1. SiO2(101) (α-cristobalite, 4.9 single silanols/nm²), band of the Si-O stretch of OH bonded to Hf and Si (one mode per cell) at the reacting site before the step O-Hf(OMe)3* + H2O → O-Hf(OH)(OMe)2* + MeOH (earlier: Hf(OMe)4 monomer binds at O-H and loses OMe as MeOH), 1.6 nm² surface cell: r²SCAN+rVV10 (remark: such values missed their lab check in r2SCAN+rVV10) ω_harm 853 cm⁻¹, harmonic wavenumber with deuterium substituted for hydrogen 858 cm⁻¹